amorphous InGaZnO4, O atom (bonded to 2 In, 1 Ga and 1 Zn; 3.10 Å from the defect) at interstitial H (charge +1; as a hydroxyl; nearest metals Zn at 2.2 Å, Zn at 2.4 Å, In at 2.5 Å, Ga at 2.7 Å and Ga at 2.8 Å) / LAK on r2SCAN geometries (remark: such values missed their lab check; a learned potential made the glass) / ¹⁷O NMR quadrupolar coupling parameter C_Q 2.57 MHz